At the HSE06 hybrid DFT level, wurtzite GaN co-doped with Li (4.17% of cation sites) and Hf (8.33% of cation sites) (fully relaxed Ga42Hf4Li2N48 supercell, one special quasi-random structure) (remark: not checked against measurements) shows a kt2 (electromechanical coupling) of 3.0 %.